Simulation summary

With MACE-MPA-0 (machine-learned potential), we obtain for Ba2SrHfTi2O9 (space group Cmmm) (remark: doubtful: the cell and its end members may not have kept one structure) a ΔH_mix relative to Ba2SrTi3O9 (Cmmm) and Ba2SrHf3O9 (Cmmm) of 9.200 meV atom⁻¹.